DFT results

neutral Be atom interacting with a neutral Cu atom in vacuum, lowest potential curve found, separated-atom asymptote set to zero / scalar-relativistic ωB97M-V (remark: not checked against measurements) / interaction energy ΔE_int at 0.1 Å: 8267.2 eV / interaction energy ΔE_int at 0.125 Å: 5765.3 eV / interaction energy ΔE_int at 0.15 Å: 4201.2 eV / interaction energy ΔE_int at 0.2 Å: 2402.9 eV / interaction energy ΔE_int at 0.25 Å: 1472.5 eV / interaction energy ΔE_int at 0.3 Å: 957.4 eV
neutral Ge atom interacting with a neutral Pb atom in vacuum, lowest potential curve found, separated-atom asymptote set to zero / scalar-relativistic ωB97M-V (remark: not checked against measurements; lacks spin-orbit coupling, which matters here) / interaction energy ΔE_int at 1.1 Å: 136.6 eV / interaction energy ΔE_int at 1.2 Å: 86.11 eV / interaction energy ΔE_int at 1.3 Å: 54.76 eV / interaction energy ΔE_int at 1.4 Å: 34.89 eV / interaction energy ΔE_int at 1.5 Å: 22.08 eV / interaction energy ΔE_int at 1.6 Å: 13.71 eV
neutral Rh atom interacting with a neutral Cd atom in vacuum, lowest potential curve found, separated-atom asymptote set to zero / scalar-relativistic Hartree-Fock (remark: not checked against measurements) / interaction energy ΔE_int at 2.4 Å: 0.670 eV
neutral Hf atom interacting with a neutral Pt atom in vacuum, lowest potential curve found, separated-atom asymptote set to zero / scalar-relativistic r2SCAN (remark: not checked against measurements) / interaction energy ΔE_int at 0.45 Å: 7426.2 eV / interaction energy ΔE_int at 0.5 Å: 5222.8 eV / interaction energy ΔE_int at 0.6 Å: 2637.6 eV / interaction energy ΔE_int at 0.7 Å: 1432.0 eV / interaction energy ΔE_int at 0.8 Å: 811.9 eV / interaction energy ΔE_int at 0.9 Å: 472.6 eV
neutral C atom interacting with a neutral Nb atom in vacuum, lowest potential curve found, separated-atom asymptote set to zero / scalar-relativistic Hartree-Fock (remark: not checked against measurements) / interaction energy ΔE_int at 1.5 Å: 0.069 eV
neutral P atom interacting with a neutral Mo atom in vacuum, lowest potential curve found, separated-atom asymptote set to zero / scalar-relativistic CCSD(T) (remark: not checked against measurements) / interaction energy ΔE_int at 0.2 Å: 11403.8 eV / interaction energy ΔE_int at 0.25 Å: 6981.7 eV / interaction energy ΔE_int at 0.3 Å: 4572.1 eV / interaction energy ΔE_int at 0.35 Å: 3176.2 eV / interaction energy ΔE_int at 0.4 Å: 2285.0 eV / interaction energy ΔE_int at 0.45 Å: 1635.5 eV
an isolated pair of neutral F and Hg atoms, lowest electronic state found, relative to the separate atoms / scalar-relativistic r2SCAN (remark: not checked against measurements) / interaction energy ΔE_int at 1.2 Å: 30.04 eV / interaction energy ΔE_int at 1.3 Å: 17.27 eV / interaction energy ΔE_int at 1.4 Å: 9.315 eV / interaction energy ΔE_int at 1.5 Å: 4.444 eV / interaction energy ΔE_int at 1.6 Å: 1.530 eV / interaction energy ΔE_int at 1.8 Å: -1.071 eV
neutral O atom interacting with a neutral K atom in vacuum, lowest potential curve found, separated-atom asymptote set to zero / scalar-relativistic LDA (remark: not checked against measurements) / interaction energy ΔE_int at 0.35 Å: 990.4 eV / interaction energy ΔE_int at 0.4 Å: 719.4 eV / interaction energy ΔE_int at 0.45 Å: 540.9 eV / interaction energy ΔE_int at 0.5 Å: 412.8 eV / interaction energy ΔE_int at 0.6 Å: 233.6 eV / interaction energy ΔE_int at 0.7 Å: 129.2 eV
neutral Ne atom interacting with a neutral I atom in vacuum, lowest potential curve found, separated-atom asymptote set to zero / scalar-relativistic ωB97M-V (remark: not checked against measurements) / interaction energy ΔE_int at 3 Å: 0.026 eV
neutral F atom interacting with a neutral K atom in vacuum, lowest potential curve found, separated-atom asymptote set to zero / scalar-relativistic r2SCAN (remark: not checked against measurements) / interaction energy ΔE_int at 0.4 Å: 812.6 eV / interaction energy ΔE_int at 0.45 Å: 614.4 eV / interaction energy ΔE_int at 0.5 Å: 464.8 eV / interaction energy ΔE_int at 0.6 Å: 258.1 eV / interaction energy ΔE_int at 0.7 Å: 144.6 eV / interaction energy ΔE_int at 0.8 Å: 83.63 eV
neutral Al atom interacting with a neutral Tc atom in vacuum, lowest potential curve found, separated-atom asymptote set to zero / scalar-relativistic MP2 (remark: not checked against measurements) / interaction energy ΔE_int at 0.25 Å: 6293.3 eV / interaction energy ΔE_int at 0.3 Å: 4108.1 eV / interaction energy ΔE_int at 0.35 Å: 2837.7 eV / interaction energy ΔE_int at 0.4 Å: 2043.7 eV / interaction energy ΔE_int at 0.45 Å: 1483.0 eV / interaction energy ΔE_int at 0.5 Å: 1078.5 eV
neutral F atom interacting with a neutral Kr atom in vacuum, lowest potential curve found, separated-atom asymptote set to zero / scalar-relativistic MP2 (remark: not checked against measurements) / interaction energy ΔE_int at 0.15 Å: 10736.7 eV / interaction energy ΔE_int at 0.2 Å: 6248.5 eV / interaction energy ΔE_int at 0.25 Å: 4000.7 eV / interaction energy ΔE_int at 0.3 Å: 2635.6 eV / interaction energy ΔE_int at 0.35 Å: 1793.6 eV / interaction energy ΔE_int at 0.4 Å: 1260.1 eV